Simulation summary

Calculations on electrons in the conduction band of N3Sr2Ta (Cmc21) with r2SCAN + SOC yield a highest power factor normalised by the relaxation time at 300 K of 6.1 ×10¹⁰ W/(m K² s), a highest power factor normalised by the relaxation time at 600 K of 18 ×10¹⁰ W/(m K² s) and a highest power factor normalised by the relaxation time at 900 K of 32 ×10¹⁰ W/(m K² s). Calculations on holes in ordered In0.5Al0.5N (I-42d) with r2SCAN + SOC yield a highest power factor normalised by the relaxation time at 300 K of 25 ×10¹⁰ W/(m K² s), a highest power factor normalised by the relaxation time at 600 K of 63 ×10¹⁰ W/(m K² s) and a highest power factor normalised by the relaxation time at 900 K of 85 ×10¹⁰ W/(m K² s).